First-principles data

r²SCAN gives AgBSe2 (I-42d, No. 122) an enthalpy of formation of -0.13 eV per atom.